First-principles data

Task: estimate the DFT (r2SCAN) result for an In atom (bonded to 4 O; 3.09 Å from the defect) at interstitial H (charge +1; as a hydroxyl; nearest metals Ga at 2.5 Å, In at 2.7 Å, In at 2.8 Å, Ga at 3.1 Å and In at 3.1 Å) in non-crystalline InGaZnO<sub>4</sub> (remark: such values missed their lab check, which had only other elements; a learned potential made the glass).
Answer: indium-115 quadrupolar coupling C_Q -149 MHz and EFG tensor asymmetry 0.30